Calculated properties

According to rVV10, C2H8CoN2O4Te2 [P21/c] (at 8 GPa) has a net magnetization of 0.05 μ_B/atom.

According to SevenNet-l3i5 (machine-learned potential), SrPd2GaP [I4mm] has a compression modulus of 81 GPa.

According to PBEsol, intermetallic Co3Ga [Fm-3m] has an atomic volume of 11.0 A^3/atom.

At the HSE06 level, Cd4SSe2Te [Amm2] (under 2 GPa) shows a longest Se–neighbour distance in the first coordination sphere of 2.673 Å and a volumetric change of -3.649 %.

At the r2SCAN level, intermetallic Ni2CuAl4 [I4/mmm] shows a crystal density of 5.143 g/cc, a mean distance to the closest neighbouring atom of 2.528 Å, a unit cell dimension a of 2.755 Å, a unit-cell parameter c of 24.58 Å and a Ni-site bond length averaged over the 13 nearest neighbours of 2.587 Å.

According to PET-MAD-S 1.6 (machine-learned potential), the barium copper telluride BaCuTe2 [P4/nmm] (under biaxial strain of +1% in the (001) plane) has an atomic volume of 31.2 A^3/atom.

At the r2SCAN level, the cesium silver gold sulfide Cs2AgAuS2 [P-6m2] shows a formation enthalpy of -0.77 eV/atom.

According to r2SCAN+rVV10, Ge4Sb2S7 [R-3m] has an average electron effective mass of 0.24 m_e.